First-principles data

amorphous InGaZnO4 generated with a cooling rate of 3 K/ps, O atom (bonded to 2 In, 1 Ga and 1 Zn; 3.79 Å from the defect) at interstitial H (charge -1; as a hydroxyl; nearest metals Ga at 2.4 Å, In at 2.5 Å, In at 2.8 Å, In at 3.2 Å and Zn at 3.3 Å) by r²SCAN (remark: not checked against measurements; a learned potential made the glass; it may ionize in a larger cell; metals trap two of the electrons, and in HSE06 such forms are almost never as stable as charge +1; includes a lasting rearrangement of the glass; without the cell's charged background, about 0.2 eV higher per unit of positive charge; with the core hole its sign may differ) -> initial-state O 1s binding-energy shift (relative to its element's mean in the defect-free film) 0.11 eV, initial-state O 1s binding-energy shift (relative to the same atom without the defect) -0.11 eV
amorphous In2O3, O atom (bonded to 4 In; to 3 In without the defect; 2.83 Å from the defect) at an O vacancy holding one H (charge -1; as H on metal; the missing O was bonded to 3 In; nearest metals In at 2.1 Å, In at 2.4 Å, In at 2.5 Å, In at 3.2 Å and In at 3.6 Å) by r²SCAN (remark: not checked against measurements; a learned potential made the glass; it may ionize in a larger cell; metals trap two of the electrons, and in HSE06 such forms are almost never as stable as charge +1; includes a lasting rearrangement of the glass; without the cell's charged background, about 0.2 eV higher per unit of positive charge; with the core hole its sign may differ) -> initial-state O 1s binding-energy shift (relative to its element's mean in the defect-free film) 0.11 eV, initial-state O 1s binding-energy shift (relative to the same atom without the defect) 0.66 eV
amorphous InGaZnO_x (In/Ga/Zn molar ratio 4/1/1), O atom (bonded to 2 In and 1 Ga; 3.99 Å from the defect) at interstitial H (charge +1; as a hydroxyl; nearest metals In at 2.6 Å, In at 2.6 Å, In at 2.7 Å, In at 3.2 Å and In at 3.5 Å) by r²SCAN (remark: not checked against measurements; a learned potential made the glass; the structure isn't a minimum in HSE06; without the cell's charged background, about 0.2 eV higher per unit of positive charge; with the core hole its sign may differ) -> initial-state O 1s binding-energy shift (relative to its element's mean in the defect-free film) 0.18 eV, initial-state O 1s binding-energy shift (relative to the same atom without the defect) -0.24 eV
amorphous InGaZnO_x (In/Ga/Zn molar ratio 2/1/2), O atom (bonded to 2 In, 1 Ga and 1 Zn; 3.19 Å from the defect) at an O vacancy holding two H (charge 0; as two H on metals; the missing O was bonded to 2 In and 2 Zn; nearest metals In at 2.2 Å, In at 2.2 Å, Zn at 2.6 Å, Zn at 3.1 Å and In at 3.7 Å) by r²SCAN (remark: not checked against measurements; a learned potential made the glass; with the core hole its sign may differ) -> initial-state O 1s binding-energy shift (relative to its element's mean in the defect-free film) 0.03 eV, initial-state O 1s binding-energy shift (relative to the same atom without the defect) -0.21 eV
a-In-Ga-O (cation ratio In:Ga = 1:5), O atom (bonded to 1 In and 3 Ga; 3.67 Å from the defect) at interstitial H (charge +1; as a hydroxyl; nearest metals Ga at 2.4 Å, Ga at 2.6 Å, In at 2.7 Å, Ga at 2.9 Å and Ga at 3.6 Å) by r²SCAN (remark: not checked against measurements; a learned potential made the glass; without the cell's charged background, about 0.2 eV higher per unit of positive charge; with the core hole its sign may differ) -> initial-state O 1s binding-energy shift (relative to its element's mean in the defect-free film) -0.28 eV, initial-state O 1s binding-energy shift (relative to the same atom without the defect) 0.08 eV
amorphous InGaZnO_x (In/Ga/Zn molar ratio 4/2/3), O atom (of a hydroxyl; neighbours In at 2.08 Å (which has 6 O), In at 2.20 Å (5 O); H at 0.971 Å; 0.97 Å from the defect) at interstitial H (charge +1; as a hydroxyl; nearest metals Ga at 2.4 Å, Zn at 2.5 Å, In at 2.5 Å, Zn at 2.7 Å and In at 2.7 Å) by r²SCAN (remark: not checked against measurements; a learned potential made the glass; without the cell's charged background, about 0.2 eV higher per unit of positive charge; with the core hole its sign may differ) -> initial-state O 1s binding-energy shift (relative to its element's mean in the defect-free film) 0.78 eV, initial-state O 1s binding-energy shift (relative to the same atom without the defect) 1.17 eV
amorphous InGaZnO_x (In/Ga/Zn molar ratio 3/1/2), O atom (bonded to 2 In and 1 Zn; to 4 In without the defect; 1.78 Å from the defect) at an O vacancy (charge +2; the missing O was bonded to 3 In and 1 Zn; nearest metals Zn at 1.9 Å, In at 1.9 Å, In at 2.6 Å, In at 2.9 Å and In at 3.0 Å) by r²SCAN (remark: not checked against measurements; a learned potential made the glass; without the cell's charged background, about 0.2 eV higher per unit of positive charge; with the core hole its sign may differ) -> initial-state O 1s binding-energy shift (relative to its element's mean in the defect-free film) -0.10 eV, initial-state O 1s binding-energy shift (relative to the same atom without the defect) 0.28 eV
amorphous InGaZnO_x (In/Ga/Zn molar ratio 3/1/1), O atom (bonded to 2 In and 1 Ga; 3.23 Å from the defect) at interstitial H (charge +1; as a hydroxyl; nearest metals In at 2.4 Å, In at 2.8 Å, Zn at 2.8 Å, In at 2.8 Å and In at 2.9 Å) by r²SCAN (remark: not checked against measurements; a learned potential made the glass; without the cell's charged background, about 0.2 eV higher per unit of positive charge; with the core hole its sign may differ) -> initial-state O 1s binding-energy shift (relative to its element's mean in the defect-free film) 0.00 eV, initial-state O 1s binding-energy shift (relative to the same atom without the defect) -0.04 eV
amorphous In-Ga oxide (In:Ga = 3:1), O atom (bonded to 3 In; to 4 In without the defect; 3.36 Å from the defect) at an O vacancy holding one H (charge +1; as H on metal; the missing O was bonded to 2 In and 1 Ga; nearest metals Ga at 1.8 Å, In at 2.6 Å, In at 2.6 Å, Ga at 2.9 Å and In at 3.6 Å) by r²SCAN (remark: not checked against measurements; a learned potential made the glass; without the cell's charged background, about 0.2 eV higher per unit of positive charge; with the core hole its sign may differ) -> initial-state O 1s binding-energy shift (relative to its element's mean in the defect-free film) -0.02 eV, initial-state O 1s binding-energy shift (relative to the same atom without the defect) -0.18 eV
amorphous In-Ga-Zn oxide (In:Ga:Zn = 1:1:4), O atom (bonded to 1 Ga and 2 Zn; 3.23 Å from the defect) at an O vacancy holding one H (charge -1; as H on metal; the missing O was bonded to 1 In and 3 Zn; nearest metals Zn at 1.6 Å, Zn at 1.8 Å, In at 2.0 Å, Zn at 2.1 Å and Zn at 3.5 Å) by r²SCAN (remark: not checked against measurements; a learned potential made the glass; it may ionize in a larger cell; metals trap two of the electrons, and in HSE06 such forms are almost never as stable as charge +1; without the cell's charged background, about 0.2 eV higher per unit of positive charge; with the core hole its sign may differ) -> initial-state O 1s binding-energy shift (relative to its element's mean in the defect-free film) -0.61 eV, initial-state O 1s binding-energy shift (relative to the same atom without the defect) -0.08 eV
amorphous InGaZnO_x (In/Ga/Zn molar ratio 2/1/3), O atom (bonded to 1 In, 1 Ga and 1 Zn; 3.79 Å from the defect) at interstitial H (charge -1; as H on metal; nearest metals Ga at 1.7 Å, Zn at 2.0 Å, Zn at 2.4 Å, Zn at 2.8 Å and Zn at 3.2 Å) by r²SCAN (remark: not checked against measurements; a learned potential made the glass; usually not the lowest form at this charge; without the cell's charged background, about 0.2 eV higher per unit of positive charge; with the core hole its sign may differ) -> initial-state O 1s binding-energy shift (relative to its element's mean in the defect-free film) -0.31 eV, initial-state O 1s binding-energy shift (relative to the same atom without the defect) 0.00 eV
amorphous In-Ga oxide (In:Ga = 1:1), O atom (bonded to 2 In and 2 Ga; 3.94 Å from the defect) at interstitial H (charge -1; as a hydroxyl; nearest metals In at 2.4 Å, Ga at 2.5 Å, In at 2.5 Å, In at 2.7 Å and Ga at 3.0 Å) by r²SCAN (remark: not checked against measurements; a learned potential made the glass; metals trap two of the electrons, and in HSE06 such forms are almost never as stable as charge +1; includes a lasting rearrangement of the glass; without the cell's charged background, about 0.2 eV higher per unit of positive charge; with the core hole its sign may differ) -> initial-state O 1s binding-energy shift (relative to its element's mean in the defect-free film) -0.06 eV, initial-state O 1s binding-energy shift (relative to the same atom without the defect) -0.02 eV
amorphous InGaZnO_x (In/Ga/Zn molar ratio 2/2/1), O atom (bonded to 2 In, 1 Ga and 1 Zn; 3.96 Å from the defect) at interstitial H (charge -1; as H on metal; nearest metals Ga at 1.7 Å, Zn at 1.8 Å, Zn at 2.7 Å, Ga at 3.0 Å and Ga at 3.1 Å) by r²SCAN (remark: not checked against measurements; a learned potential made the glass; usually not the lowest form at this charge; without the cell's charged background, about 0.2 eV higher per unit of positive charge; with the core hole its sign may differ) -> initial-state O 1s binding-energy shift (relative to its element's mean in the defect-free film) -0.13 eV, initial-state O 1s binding-energy shift (relative to the same atom without the defect) -0.09 eV
amorphous In-Zn oxide (In:Zn = 2:1), O atom (bonded to 3 In and 1 Zn; to 2 In and 1 Zn without the defect; 2.47 Å from the defect) at interstitial H (charge -1; as a hydroxyl; nearest metals Zn at 2.6 Å, In at 2.7 Å, In at 2.8 Å, Zn at 2.9 Å and In at 3.1 Å) by r²SCAN (remark: not checked against measurements; a learned potential made the glass; it may ionize in a larger cell; metals trap two of the electrons, and in HSE06 such forms are almost never as stable as charge +1; without the cell's charged background, about 0.2 eV higher per unit of positive charge; with the core hole its sign may differ) -> initial-state O 1s binding-energy shift (relative to its element's mean in the defect-free film) -0.04 eV, initial-state O 1s binding-energy shift (relative to the same atom without the defect) -0.11 eV
a-Ga-Zn-O (cation ratio Ga:Zn = 1:5), O atom (neighbours Ga at 1.91 Å (which has 4 O), Zn at 1.92 Å (4 O), Zn at 1.97 Å (3 O), Zn at 2.06 Å (3 O); 2.77 Å from the defect) at an O vacancy (charge 0; the missing O was bonded to 4 Zn; nearest metals Zn at 1.6 Å, Zn at 1.7 Å, Zn at 1.7 Å, Zn at 1.9 Å and Zn at 3.7 Å) by r²SCAN (remark: not checked against measurements; a learned potential made the glass; with the core hole its sign may differ) -> initial-state O 1s binding-energy shift (relative to its element's mean in the defect-free film) 0.35 eV, initial-state O 1s binding-energy shift (relative to the same atom without the defect) 0.19 eV
amorphous InGaZnO_x (In/Ga/Zn molar ratio 3/2/1), O atom (bonded to 2 Ga and 1 Zn; to 1 In, 2 Ga and 1 Zn without the defect; 2.34 Å from the defect) at an O vacancy (charge 0; the missing O was bonded to 2 In and 2 Ga; nearest metals In at 2.1 Å, In at 2.1 Å, Ga at 2.1 Å, Ga at 2.4 Å and In at 3.5 Å) by r²SCAN (remark: not checked against measurements; a learned potential made the glass; with the core hole its sign may differ) -> initial-state O 1s binding-energy shift (relative to its element's mean in the defect-free film) 0.28 eV, initial-state O 1s binding-energy shift (relative to the same atom without the defect) 0.13 eV
amorphous InGaZnO_x (In/Ga/Zn molar ratio 1/3/2), O atom (bonded to 2 Ga and 1 Zn; 2.88 Å from the defect) at an O vacancy holding one H (charge -1; as H on metal; the missing O was bonded to 2 In and 1 Ga; nearest metals Ga at 1.8 Å, In at 1.8 Å, In at 2.0 Å, Ga at 3.2 Å and Ga at 3.2 Å) by r²SCAN (remark: not checked against measurements; a learned potential made the glass; it may ionize in a larger cell; metals trap two of the electrons, and in HSE06 such forms are almost never as stable as charge +1; without the cell's charged background, about 0.2 eV higher per unit of positive charge; with the core hole its sign may differ) -> initial-state O 1s binding-energy shift (relative to its element's mean in the defect-free film) -0.52 eV, initial-state O 1s binding-energy shift (relative to the same atom without the defect) 0.04 eV
amorphous InGaZnO_x (In/Ga/Zn molar ratio 5/1/3), O atom (bonded to 2 In and 2 Zn; 2.63 Å from the defect) at an O vacancy (charge 0; the missing O was bonded to 4 In; nearest metals In at 1.7 Å, In at 1.9 Å, In at 2.1 Å, In at 2.6 Å and Zn at 3.2 Å) by r²SCAN (remark: not checked against measurements; a learned potential made the glass; it may ionize in a larger cell; with the core hole its sign may differ) -> initial-state O 1s binding-energy shift (relative to its element's mean in the defect-free film) 0.31 eV, initial-state O 1s binding-energy shift (relative to the same atom without the defect) 0.32 eV
amorphous InGaZnO_x (In/Ga/Zn molar ratio 2/1/1), O atom (neighbours Ga at 1.82 Å (which has 4 O), In at 2.12 Å (6 O), Zn at 2.14 Å (5 O); 3.02 Å from the defect) at an O vacancy holding one H (charge +1; as H on metal; the missing O was bonded to 2 In and 1 Ga; nearest metals In at 2.1 Å, In at 2.1 Å, Ga at 2.8 Å, Zn at 3.7 Å and Ga at 3.9 Å) by r²SCAN (remark: not checked against measurements; a learned potential made the glass; includes a lasting rearrangement of the glass; without the cell's charged background, about 0.2 eV higher per unit of positive charge; with the core hole its sign may differ) -> initial-state O 1s binding-energy shift (relative to its element's mean in the defect-free film) -0.53 eV, initial-state O 1s binding-energy shift (relative to the same atom without the defect) -0.42 eV
amorphous In-Ga-Zn oxide (In:Ga:Zn = 1:1:2), O atom (neighbours Ga at 1.88 Å (which has 5 O), In at 2.04 Å (5 O), In at 2.18 Å (4 O); 3.87 Å from the defect) at an O vacancy holding one H (charge -1; as H on metal; the missing O was bonded to 1 In, 1 Ga and 2 Zn; nearest metals In at 1.7 Å, In at 2.1 Å, Zn at 2.2 Å, Ga at 2.7 Å and Zn at 3.2 Å) by r²SCAN (remark: not checked against measurements; a learned potential made the glass; metals trap two of the electrons, and in HSE06 such forms are almost never as stable as charge +1; includes a lasting rearrangement of the glass; without the cell's charged background, about 0.2 eV higher per unit of positive charge; with the core hole its sign may differ) -> initial-state O 1s binding-energy shift (relative to its element's mean in the defect-free film) -0.40 eV, initial-state O 1s binding-energy shift (relative to the same atom without the defect) -0.94 eV
Ga2O3 with an amorphous structure, O atom (bonded to 3 Ga; 2.81 Å from the defect) at interstitial H (charge -1; as H on metal; nearest metals Ga at 1.5 Å, Ga at 2.9 Å, Ga at 2.9 Å, Ga at 3.0 Å and Ga at 3.0 Å) by r²SCAN (remark: not checked against measurements; a learned potential made the glass; usually not the lowest form at this charge; includes a lasting rearrangement of the glass; without the cell's charged background, about 0.2 eV higher per unit of positive charge; with the core hole its sign may differ) -> initial-state O 1s binding-energy shift (relative to its element's mean in the defect-free film) 0.47 eV, initial-state O 1s binding-energy shift (relative to the same atom without the defect) 0.04 eV
a-In-Ga-O (cation ratio In:Ga = 2:1), O atom (bonded to 3 In and 1 Ga; 3.29 Å from the defect) at interstitial H (charge -1; as a hydroxyl; nearest metals Ga at 2.3 Å, In at 2.6 Å, Ga at 2.7 Å, In at 3.0 Å and Ga at 3.5 Å) by r²SCAN (remark: not checked against measurements; a learned potential made the glass; it may ionize in a larger cell; metals trap two of the electrons, and in HSE06 such forms are almost never as stable as charge +1; includes a lasting rearrangement of the glass; without the cell's charged background, about 0.2 eV higher per unit of positive charge; with the core hole its sign may differ) -> initial-state O 1s binding-energy shift (relative to its element's mean in the defect-free film) 0.33 eV, initial-state O 1s binding-energy shift (relative to the same atom without the defect) -0.01 eV
amorphous Ga-Zn oxide (Ga:Zn = 1:2), O atom (bonded to 2 Ga and 1 Zn; 2.42 Å from the defect) at an O vacancy holding two H (charge 0; as two H on metals; the missing O was bonded to 1 Ga and 3 Zn; nearest metals Zn at 1.6 Å, Ga at 1.9 Å, Zn at 1.9 Å, Zn at 3.0 Å and Zn at 3.2 Å) by r²SCAN (remark: not checked against measurements; a learned potential made the glass; with the core hole its sign may differ) -> initial-state O 1s binding-energy shift (relative to its element's mean in the defect-free film) -0.24 eV, initial-state O 1s binding-energy shift (relative to the same atom without the defect) -0.32 eV
amorphous InGaZnO_x (In/Ga/Zn molar ratio 1/4/1), O atom (neighbours Ga at 1.92 Å (which has 4 O), In at 2.15 Å (5 O), Ga at 2.18 Å (5 O), In at 2.19 Å (5 O); 2.5 Å from the defect) at an O vacancy (charge +2; the missing O was bonded to 1 In and 2 Ga; nearest metals In at 2.2 Å, Ga at 2.7 Å, Ga at 2.8 Å, In at 3.3 Å and Ga at 3.5 Å) by r²SCAN (remark: not checked against measurements; a learned potential made the glass; without the cell's charged background, about 0.2 eV higher per unit of positive charge; with the core hole its sign may differ) -> initial-state O 1s binding-energy shift (relative to its element's mean in the defect-free film) 0.37 eV, initial-state O 1s binding-energy shift (relative to the same atom without the defect) 0.50 eV
a-In-Ga-O (cation ratio In:Ga = 1:2), O atom (bonded to 2 In and 2 Ga; 3.67 Å from the defect) at interstitial H (charge -1; as a hydroxyl; nearest metals In at 2.6 Å, In at 2.7 Å, Ga at 2.9 Å, Ga at 3.0 Å and Ga at 3.2 Å) by r²SCAN (remark: not checked against measurements; a learned potential made the glass; metals trap two of the electrons, and in HSE06 such forms are almost never as stable as charge +1; includes a lasting rearrangement of the glass; without the cell's charged background, about 0.2 eV higher per unit of positive charge; with the core hole its sign may differ) -> initial-state O 1s binding-energy shift (relative to its element's mean in the defect-free film) -0.03 eV, initial-state O 1s binding-energy shift (relative to the same atom without the defect) 0.13 eV
amorphous Ga-Zn oxide (Ga:Zn = 1:1), O atom (bonded to 2 Ga and 1 Zn; 3.54 Å from the defect) at an O vacancy (charge +2; the missing O was bonded to 1 Ga and 3 Zn; nearest metals Ga at 2.5 Å, Zn at 2.6 Å, Zn at 2.7 Å, Zn at 2.8 Å and Ga at 3.6 Å) by r²SCAN (remark: not checked against measurements; a learned potential made the glass; includes a lasting rearrangement of the glass; without the cell's charged background, about 0.2 eV higher per unit of positive charge; with the core hole its sign may differ) -> initial-state O 1s binding-energy shift (relative to its element's mean in the defect-free film) 0.23 eV, initial-state O 1s binding-energy shift (relative to the same atom without the defect) 0.16 eV
amorphous InGaZnO_x (In/Ga/Zn molar ratio 1/3/6), O atom (bonded to 4 Zn; 2.97 Å from the defect) at an O vacancy holding one H (charge +1; as H on metal; the missing O was bonded to 1 Ga and 3 Zn; nearest metals Zn at 1.7 Å, Zn at 1.9 Å, Zn at 2.2 Å, Ga at 2.9 Å and Zn at 2.9 Å) by r²SCAN (remark: not checked against measurements; a learned potential made the glass; without the cell's charged background, about 0.2 eV higher per unit of positive charge; with the core hole its sign may differ) -> initial-state O 1s binding-energy shift (relative to its element's mean in the defect-free film) 0.00 eV, initial-state O 1s binding-energy shift (relative to the same atom without the defect) 0.26 eV
amorphous InGaZnO_x (In/Ga/Zn molar ratio 1/2/1), O atom (bonded to 1 In and 2 Ga; 3.19 Å from the defect) at interstitial H (charge -1; as a hydroxyl; nearest metals Ga at 2.4 Å, In at 2.5 Å, Ga at 2.8 Å, Ga at 2.9 Å and In at 3.0 Å) by r²SCAN (remark: not checked against measurements; a learned potential made the glass; it may ionize in a larger cell; metals trap two of the electrons, and in HSE06 such forms are almost never as stable as charge +1; includes a lasting rearrangement of the glass; without the cell's charged background, about 0.2 eV higher per unit of positive charge; with the core hole its sign may differ) -> initial-state O 1s binding-energy shift (relative to its element's mean in the defect-free film) 0.25 eV, initial-state O 1s binding-energy shift (relative to the same atom without the defect) 0.04 eV
amorphous In-Ga-Zn oxide (In:Ga:Zn = 5:1:6), O atom (neighbours Ga at 1.92 Å (which has 5 O), In at 2.25 Å (5 O), In at 2.27 Å (5 O), In at 2.43 Å (6 O), In at 2.51 Å (6 O); 2.55 Å from the defect) at interstitial H (charge -1; as H on metal; nearest metals In at 2.1 Å, In at 2.2 Å, In at 2.2 Å, In at 2.9 Å and Zn at 2.9 Å) by r²SCAN (remark: not checked against measurements; a learned potential made the glass; usually not the lowest form at this charge; without the cell's charged background, about 0.2 eV higher per unit of positive charge; with the core hole its sign may differ) -> initial-state O 1s binding-energy shift (relative to its element's mean in the defect-free film) -0.21 eV, initial-state O 1s binding-energy shift (relative to the same atom without the defect) -0.29 eV
amorphous In-Zn oxide (In:Zn = 1:1), O atom (bonded to 2 In and 2 Zn; 3.18 Å from the defect) at an O vacancy holding two H (charge +2; as one H on metal and a hydroxyl; the missing O was bonded to 2 In and 1 Zn; nearest metals Zn at 1.9 Å, In at 2.0 Å, In at 2.3 Å, In at 3.2 Å and In at 3.4 Å) by r²SCAN (remark: not checked against measurements; a learned potential made the glass; without the cell's charged background, about 0.2 eV higher per unit of positive charge; with the core hole its sign may differ) -> initial-state O 1s binding-energy shift (relative to its element's mean in the defect-free film) 0.24 eV, initial-state O 1s binding-energy shift (relative to the same atom without the defect) 0.10 eV
a-In-Zn-O (cation ratio In:Zn = 1:3), O atom (bonded to 3 Zn; 3.50 Å from the defect) at an O vacancy holding one H (charge -1; as H on metal; the missing O was bonded to 4 Zn; nearest metals Zn at 1.3 Å, Zn at 1.7 Å, Zn at 1.7 Å, Zn at 2.8 Å and In at 3.3 Å) by r²SCAN (remark: not checked against measurements; a learned potential made the glass; it may ionize in a larger cell; metals trap two of the electrons, and in HSE06 such forms are almost never as stable as charge +1; includes a lasting rearrangement of the glass; without the cell's charged background, about 0.2 eV higher per unit of positive charge; with the core hole its sign may differ) -> initial-state O 1s binding-energy shift (relative to its element's mean in the defect-free film) -0.40 eV, initial-state O 1s binding-energy shift (relative to the same atom without the defect) 0.09 eV